DFT results

Q: What does HSE06-D3(BJ) on r2SCAN+rVV10 geometries give for a bilayer of HfSSe (S-Hf-Se from the bottom) on GaSe midway between AbbA BcA and AbbA CaB stacking (sites lettered from the bottom, anions in capitals, strained to a common lattice) (remark: not checked against measurements; sensitive to the layer spacing, which this method didn't relax)?
A: The ΔE relative to the AbbA BcA configuration is 26.27 meV per unit cell.

Q: What does DFT-HSE06 give for a N–N defect pair (NO–NO) in monoclinic HfO2 (at O sites with 4 Hf neighbors (average 2.20 Å) and 4 Hf neighbors (average 2.20 Å), spin moment 0 μB in the 0 charge state and 1 μB in the -1 charge state, with the 0 charge state in a metastable structure) (remark: one charge is never the lowest (negative U); a lower electronic state was found; the carrier changes its orbital on the way; such barriers missed their lab check, and real ones can be far lower)?
A: The Marcus barrier for electron capture in charge state 0 is 0.01 eV.

Q: What does r2SCAN with HSE06 band edges give for substitutional Co on the Dy site in cubic dysprosium sesquioxide (Ia-3) (Wyckoff 8a site, 6-fold coordinated by O, mean neighbour distance 2.28 Å) (remark: such peaks were too low in GaN; this method missed its lab check on levels)?
A: The emission maximum assuming radiative electron capture by a center of charge 0 is 2.17 eV.

Q: What does r2SCAN molecular dynamics give for one impact of a neutral 25 eV Ar atom on reconstructed OH-terminated a-SiO2 surface (normally incident, aimed 1.06 Å from O at depth 2.2 Å and 1.50 Å from Si at depth 2.4 Å, substrate temperature 0 K, depths relative to the highest substrate atom, negative above it) (remark: the total energy wasn't well conserved; one trajectory, not a mean; a learned potential made the glass)?
A: The ΔPE at 270 fs is 9.87 eV.